{"formula": "VP2O7", "sg": "P21", "case": "+1.2% biaxial strain in the (100) plane", "xc": "PBE", "longest distance from P to its first shell of neighbours [Å]": 1.622, "strain normal to the (100) plane [%]": -0.582}
{"formula": "beta-P₄S₅", "case": "at 1 GPa", "xc": "r²SCAN+D3(BJ)", "longest distance from P to its first shell of neighbours [Å]": 2.290, "change in volume [%]": -5.533}
{"formula": "In₈P₇As", "sg": "Cm, #8", "case": "-1% biaxial strain in the (010) plane", "xc": "r²SCAN", "longest distance from P to its first shell of neighbours [Å]": 2.561, "strain normal to the (010) plane [%]": 0.715}
{"formula": "PAsO₄", "sg": "Pnma, #62", "case": "-1% biaxial strain in the (100) plane", "xc": "r²SCAN+D3(BJ)", "longest distance from P to its first shell of neighbours [Å]": 1.566, "strain normal to the (100) plane [%]": 0.865}
{"formula": "Li₃PS₂Se₂", "sg": "Fmm2, #42", "xc": "PBE", "longest distance from P to its first shell of neighbours [Å]": 2.230}
{"formula": "NaCrP₂S₇", "sg": "C2, #5", "case": "+2.4% biaxial strain in the (001) plane", "xc": "PBE", "longest distance from P to its first shell of neighbours [Å]": 2.152, "strain normal to the (001) plane [%]": -1.345}
{"formula": "Nb₄AsP₃", "sg": "C2, #5", "case": "-1.2% uniaxial strain along [010]", "xc": "PBE", "longest distance from P to its first shell of neighbours [Å]": 2.579, "mean transverse strain [%]": 0.308}
{"formula": "TaNbAsP", "sg": "Imm2", "case": "at 10 GPa", "xc": "PBE", "longest distance from P to its first shell of neighbours [Å]": 2.531, "change in volume [%]": -4.885}
{"formula": "SnPSe₃", "sg": "P2₁/c, #14", "case": "-1% uniaxial strain along [100]", "xc": "PBE", "longest distance from P to its first shell of neighbours [Å]": 2.260, "mean transverse strain [%]": 0.317}
{"formula": "Au₂PbP₂", "sg": "Cmcm, #63", "case": "+0.75% biaxial strain in the (010) plane", "xc": "PBE", "longest distance from P to its first shell of neighbours [Å]": 2.371, "strain normal to the (010) plane [%]": -0.367}
{"formula": "Ga₃AlP₄", "sg": "Cm, #8", "case": "+1.5% biaxial strain in the (001) plane", "xc": "PBE", "longest distance from P to its first shell of neighbours [Å]": 2.414, "strain normal to the (001) plane [%]": -1.026}
{"formula": "In3PAsSb", "sg": "Cm", "case": "+1.5% uniaxial strain along [100]", "xc": "r²SCAN", "longest distance from P to its first shell of neighbours [Å]": 2.605, "mean transverse strain [%]": -0.339}
{"formula": "In₃GaP₂As₂", "sg": "Amm2, #38", "case": "at 0.5 GPa", "xc": "PBEsol", "longest distance from P to its first shell of neighbours [Å]": 2.547, "change in volume [%]": -0.761}
{"formula": "In₄GaAlP₆", "sg": "Pm, #6", "case": "-1.5% uniaxial strain along [100]", "xc": "PBE", "longest distance from P to its first shell of neighbours [Å]": 2.581, "mean transverse strain [%]": 0.392}
{"formula": "orthorhombic NbPO5", "sg": "Pnma", "case": "+1% uniaxial strain along [100]", "xc": "PBEsol", "longest distance from P to its first shell of neighbours [Å]": 1.545, "mean transverse strain [%]": -0.345}
{"formula": "Al₄PAs₂Sb", "sg": "Pm, #6", "case": "-2.25% biaxial strain in the (010) plane", "xc": "PBEsol", "longest distance from P to its first shell of neighbours [Å]": 2.397, "strain normal to the (010) plane [%]": 1.751}